DFT results

Task: estimate the mTASK result for Ga2Al2N3As (Pmm2).
Answer: DOS near EF (about ±0.2 eV) 0.060 states/eV per atom

Q: What does LDA give for LuNiZn4 intermetallic (P-6m2, hexagonal)?
A: The DOS near EF (about ±0.2 eV) is 0.471 states/eV per atom.

Task: estimate the GGA-PBEsol result for Ti2SiC (P4/mmm) (+0.5% uniaxial strain along [100]).
Answer: DOS near EF (about ±0.2 eV) 0.215 states/eV per atom, average vF 3.267 10⁵ m/s, E_strain 0.205 meV/atom and uniaxial stress (tension positive) 1.037 GPa

Task: estimate the PBEsol+SOC result for magnesium yttrium silicide (Mg2YSi2) (I4/mmm, tetragonal).
Answer: DOS near EF (about ±0.2 eV) 0.420 states/eV per atom